ordered In0.75Ga0.25Te0.25Se0.75 (Pm)
functional: rev-vdW-DF2
remark: doubtful: the gap is so narrow that the bands may be inverted
hole mass (harmonic mean over directions): 0.076 m_e

lithium manganese fluoride (LiMnF4) (P2_1/c), (110) facet, t_film = 8.5 Å
functional: GGA-PBEsol
net moment: 0.67 μB per atom

1T-palladium ditelluride, Ag substitutional on Pd, sublattice concentration 1/9
functional: r2SCAN+rVV10
density of states within about 0.4 eV of the Fermi level: 0.472 states/eV per atom

intermetallic MgHfAl2 (P4/mmm), neutral Mg on the Hf site, periodic cell with 32 atoms
functional: LDA
density of states within about 0.4 eV of the Fermi level: 0.360 states/eV per atom

(11-20)-oriented Na5HCl4 surface (R-3m), t_film = 5.8 Å
functional: HSE
calculated band gap: 3.92 eV

sodium gold cobalt oxide (Na3AuCo4O8) (Imm2)
functional: r²SCAN
energy of formation: -1.37 eV per atom

SrAuP (Immm), (100) surface, 6.4 Å film
functional: SOGGA
density of states within about 0.2 eV of the Fermi level: 0.326 states/eV per atom

sodium strontium arsenide (NaSrAs) (F-43m), neutral Sr vacancy defect, periodic cell with 24 atoms
functional: r²SCAN
mean outward shift of the defect site's first shell of neighbours: 0.111 Å
largest shift of a host atom: 0.220 Å

tantalum niobium silicide (TaNb2Si2) (P4/mbm), (100) facet, t_film = 6.7 Å
functional: MS-B86bl
work function: 4.14 eV

sodium lithium chromium oxide (NaLi2CrO4) (I-42m), neutral Cr vacancy defect, relative to the pure elements, supercell of 32 atoms
functional: GGA-PBEsol
remark: doubtful
defect formation energy: 11.10 eV

(100)-oriented intermetallic HfAg3 surface (P4/nmm), t_film = 8.0 Å
functional: HSE
density of states within about 0.2 eV of the Fermi level: 0.395 states/eV per atom

niobium platinum silicide (NbPtSi) (Pnma), (001) facet, t_film = 14.7 Å
functional: r2SCAN+rVV10
work function: 4.61 eV

Ti4O5 (I4/m), Br substituting for O (4-fold site), 1 in 20
functional: HSE
substitution energy: 5.00 eV

LiSr4TaNb2O12 (I4/mmm)
functional: HSE
remark: doubtful: the cell and its end members may not have kept one structure
energy of mixing from LiSr4Ta3O12 and LiSr4Nb3O12 in the Im-3m structure: -0.251 meV/atom

thallium bismuth telluride (Tl5BiTe4) (C2/m), (010) facet, t_film = 9.0 Å
functional: r2SCAN+SOC
remark: doubtful: it includes the strain energy of another functional's geometry
surface energy: 0.22 J/m²

HgCu2GeSe2Te2 (C2), Tl substitutional on Hg, sublattice concentration 1/4
functional: GGA-PBEsol
substitution energy: 0.37 eV

Rh5Ni2 (I4/mmm), neutral Rh vacancy (site 3 of 3), 35-atom cell
functional: optPBE-vdW
remark: doubtful
net spin moment of the cell: 5.258 μB

Ge4TeSe3 (Pm-3m)
functional: LDA
remark: doubtful: the cell and its end members may not have kept one structure
energy of mixing from GeTe and GeSe in the Fm-3m structure: 24.99 meV/atom

Au2Sn (I4/mmm), (101) surface, 13.6 Å film
functional: r²SCAN
work function: 4.39 eV

(100)-oriented intermetallic MnAl3 surface (P4_2/mnm), t_film = 12.4 Å
functional: GGA-PBEsol
net moment: 0.22 μB per atom

rubidium lithium lead chloride (RbLiPbCl6) (P312)
functional: PET-MAD-S 1.6 (machine-learned potential)
energy of formation: -1.48 eV per atom

(110)-oriented alpha-CV2 surface, t_film = 3.5 Å
functional: r²SCAN
mean distance to the nearest neighbour: 1.985 Å
distance between the film's outermost nuclei: 2.064 Å
shortest distance between two atoms: 1.978 Å

intermetallic MoNi2Cu (P4/mmm), Co substitutional on Ni, sublattice concentration 1/16
functional: LDA
density of states within about 0.4 eV of the Fermi level: 0.827 states/eV per atom

intermetallic Sc3Co2Ga (P4/mmm), neutral Sc vacancy defect (13-fold site), periodic cell with 24 atoms
functional: GGA-PBEsol
mean outward shift of the defect site's first shell of neighbours: -0.103 Å
largest shift of a host atom: 0.315 Å